Calculated properties

compound & space group & case & functional & result & experimental value \\
\hline
Zr$_{5}$Si$_{3}$C & P6$_{3}$/mcm, #193 & - & DFT (PBEsol) & average linear CTE at room temperature from full quasi-harmonic PBEsol calculations 7.2 10⁻⁶/K; PBEsol thermal expansion mode cancellation ratio −α$_{neg}$/α$_{pos}$ at room temperature 0.0 % & - \\
CaAcRh$_{4}$ & F$\bar{4}$3m, #216 & - & linear response in PBEsol & dimensionless e-ph coupling constant 0.49 & - \\
Li3BiZn2O6 & C2/m & - & HSE06 hybrid DFT & mean atomic volume 10.0 Å³ per atom & - \\
Cs$_{3}$PO$_{4}$ & Imm2, #44 & - & r2SCAN meta-GGA & optical dielectric constant 2.71; lowest zone-center optical phonon frequency 46 1/cm; maximum zone-center phonon frequency with LO-TO splitting 1042 1/cm & - \\
Ag2O & Fm-3m & - & r2SCAN meta-GGA & density 8.28 g/cc; formation energy ΔE$_{cp}$ relative to the most competing phases 258 meV/atom; Fermi-level density of states 0.36 per eV per atom & Ag2O (Pn-3m): density = 7200 kg/m³ \\
Zr$_{3}$Sn & P6$_{3}$/mmc, #194 & - & r2SCAN meta-GGA & E$_{f}$ -0.39 eV/atom & - \\
BaTl2Sb & P4/mmm & wavelength: 532, thickness: 10 & PBEsol, for the best-conducting or the mean polarisation & ħω_p of the lowest plasmon (most conductive polarisation or polarisation average) 10.35 eV & - \\
Ba$_{3}$Pb$_{5}$S$_{8}$ & R$\bar{3}$m, #166 & - & r2SCAN+rVV10 & density 6.19 g/cc; formation energy ΔE$_{cp}$ relative to the most competing phases 19 meV/atom; cohesive energy 4.24 eV/atom & - \\
AcCrO$_{3}$ & Pm$\bar{3}$m, #221 & - & HSE06 hybrid DFT & calculated E$_{g}$^dir 4.53 eV & - \\
SnClF & Pnma, #62 & - & an independent-particle absorption spectrum (r2SCAN, shifted to HSE06's gap) & refractive-index anisotropy at 589 nm 0.108; index of refraction n for 589 nm light 2.00; calculated absorption onset relative to the band gap 0.38 eV & - \\
Bi$_{2}$MgO$_{3}$(TeO$_{3}$) & R3, #146 & - & HSE06 hybrid DFT & calculated E$_{g}$^dir 3.86 eV & - \\
Ta$_{2}$WOs & Fm$\bar{3}$m, #225 & - & r2SCAN meta-GGA & bulk resistivity at room temperature 8.7 micro-ohm cm & - \\